Simulation summary

## TiW₂NbSi₄ (Pmm2), +2% uniaxial strain along [010]
rSCAN results
electronic density of states near the Fermi level (within about 0.2 eV): 0.434 states/eV per atom

## Ta₅NbSb₂ (P-4m2), +1% biaxial strain in the (001) plane
PBE results
electronic density of states near the Fermi level (within about 0.2 eV): 0.398 states/eV per atom
strain energy Es: 4.387 meV atom⁻¹
mean in-plane normal stress in the tension-positive convention: 3.802 GPa

## rock-salt indium(III) phosphide (Fm-3m)
r2SCAN results
electronic density of states near the Fermi level (within about 0.2 eV): 0.499 states/eV per atom
average vF: 6.965 10⁵ m/s
Hill shear modulus: 42.68 GPa
E_VRH: 109.7 GPa
elastic tensor component C11: 163.1 GPa
elastic tensor component C12: 46.40 GPa
measured: InP (F-43m): shear modulus = 34 GPa, Young's modulus = 86 GPa

## α-tantalum metal
rSCAN results
electronic density of states near the Fermi level (within about 0.2 eV): 1.262 states/eV per atom
average vF: 6.176 10⁵ m/s

## Ti₂MoNi (P4/mmm)
PBEsol results
electronic density of states near the Fermi level (within about 0.2 eV): 0.913 states/eV per atom
average vF: 2.936 10⁵ m/s
direction-averaged ωp: 4.539 eV
in-plane Drude plasma frequency: 4.777 eV
intraband plasma energy for polarisation parallel to the c axis: 4.019 eV
orientation-averaged ρλ product: 9.092 10⁻¹⁶ Ω m²

## TaReS3Se (P3m1)
PBE+D3(BJ) results
electronic density of states near the Fermi level (within about 0.2 eV): 0.702 states/eV per atom
spin polarization near EF: 11.48 %
maximum site-projected spin moment: 0.161 μ_B

## Nb₂S₂SeTe (P3m1)
vdW-DF results
electronic density of states near the Fermi level (within about 0.2 eV): 1.096 states/eV per atom

## WP (P-6m2)
PBE results
electronic density of states near the Fermi level (within about 0.2 eV): 0.399 states/eV per atom
average vF: 6.586 10⁵ m/s
Hill shear modulus: 144.2 GPa
E_VRH: 361.0 GPa
elastic tensor component C11: 370.4 GPa
elastic tensor component C12: 135.7 GPa